Computed values

At the RPBE//rev-vdW-DF2 level, Hf(NH)Br4 on Hf/N-terminated HfN(100) (remark: the same calculation in rev-vdW-DF2 missed its lab check) shows a formation energy referenced to solid Hf and gas-phase HBr, NH3 and H2 of -9.12 eV.
At the DD-PBE0 level, an interstitial O2 molecule in amorphous In-Ga-Zn oxide (In:Ga:Zn = 4:2:3) (at a site beside a void where it rests at charge 0 as a triplet O2 molecule, with O bonded to Zn at 2.32 Å, Zn at 2.37 Å, and O bonded to Zn at 2.23 Å, Fermi level at the conduction band minimum, against O2 gas) (remark: a learned potential made the glass; not checked against measurements, and a related check on crystals missed; without dispersion; one site in one model) shows an E^f (q = -2) of -0.27 eV.